Simulation summary

a mean-field microkinetic model on RPBE//rev-vdW-DF2 (worse than guessing on published processes) predicts that thermal ALD of molybdenum on Mo(110) with Mo(CH₂CHCH₂)₄ as the precursor, followed by CH₃CH₂I and then H₂ (doses: 10 Pa for 2 s then 100 Pa for 10 s then 100 Pa for 10 s, with 5 s purges) (remark: this model missed its lab check; the precursor already loosens a ligand as it lands; the model has no sink for the precursor's carbon, so any that stays limits growth; no growth of Mo, with solid C favoured; that may be false, as this functional puts deposition too far uphill) has a net Mo atom uptake per ALD cycle at 400 °C of 0.0053 atoms/nm².
a mean-field microkinetic model on RPBE//rev-vdW-DF2 (worse than guessing on published processes) gives thermal (non-plasma) ALD of MoSi₂ on the Mo/Si-terminated tetragonal MoSi₂(110) surface, MoF₆ first, then SiH₃Cl (doses: 10 Pa for 2 s then 100 Pa for 10 s, with 5 s purges) (remark: this model missed its lab check; some by-products' volatility is assumed; saturation is unsure, as dense layers rebuild the surface; no growth of MoSi2; that may be false, as this functional puts deposition too far uphill) a net Mo atom uptake per ALD cycle at 100 °C of 0.14 atoms/nm² and a net Si atom uptake per ALD cycle at 100 °C of 0.29 atoms/nm².
a mean-field microkinetic model on optB88-vdW//rev-vdW-DF2 (worse than guessing on published processes) gives thermal ALD of Mo₅Si₃ on Si-terminated Mo₅Si₃(110) from Mo((CH₃)₃CN)2(N(CH₃)₂)2, then SiH₂I₂ (doses: 10 Pa for 2 s then 100 Pa for 10 s, with 5 s purges) (remark: this model missed its lab check; growth from the precursor alone may be false; the model has no sink for the precursor's carbon, so any that stays limits growth; some by-products' volatility is assumed; saturation is unsure, as dense layers rebuild the surface; no growth of Mo5Si3, with solid SiC favoured; that may be false, as this functional puts deposition too far uphill) a net Mo atom uptake per ALD cycle at 100 °C of 0.00 atoms/nm² and a net Si atom uptake per ALD cycle at 100 °C of 0.00 atoms/nm².